{"formula": "B6As5Sb", "sg": "Cm", "case": "+2% biaxial strain in the (001) plane, other dimensions held", "xc": "GLLB-SC", "mean electron mass [electron masses]": 0.30}
{"formula": "ordered In0.75Al0.25As0.5Sb0.5", "sg": "Pmm2", "xc": "DFT-r2SCAN", "remark": "doubtful: the gap is so narrow that the bands may be inverted", "mean electron mass [electron masses]": 0.03}
{"formula": "BeCaHSb", "sg": "P3m1", "xc": "DFT-PBEsol", "mean electron mass [electron masses]": 0.51}
{"formula": "Bi2O6Sr", "sg": "P-31m", "case": "under 7.5 GPa", "xc": "DFT-PBEsol", "mean electron mass [electron masses]": 0.36}
{"formula": "CuInO6Si2", "sg": "R3", "case": "+1% (0001) biaxial strain, out-of-plane dimension fixed", "xc": "DFT-HSE06", "mean electron mass [electron masses]": 0.36}
{"formula": "In3Al3As4P2", "sg": "Cm", "case": "at 1.5 GPa", "xc": "DFT-r2SCAN", "mean electron mass [electron masses]": 0.18}
{"formula": "C11H8BrN3O", "sg": "P-1", "case": "under 2 GPa", "xc": "rVV10", "remark": "doubtful", "mean electron mass [electron masses]": 2.55}
{"formula": "HfO6SnSr2", "sg": "C2/m", "xc": "r2SCAN-L", "mean electron mass [electron masses]": 0.41}
{"formula": "ZnSnO3", "sg": "P4/mbm", "xc": "DFT-PBEsol", "mean electron mass [electron masses]": 0.13}
{"formula": "ordered K1.5Rb1.5H2F", "sg": "C2", "xc": "HSE12s", "mean electron mass [electron masses]": 0.63}
{"formula": "O3SiZn ilmenite", "case": "[0001] axis strained by +3.6%, remaining dimensions unchanged", "xc": "DFT-HSE06", "mean electron mass [electron masses]": 0.36}
{"formula": "CaO3Sb", "sg": "R-3", "case": "at the lattice parameters of CaBiO3", "xc": "HLE17", "mean electron mass [electron masses]": 0.49}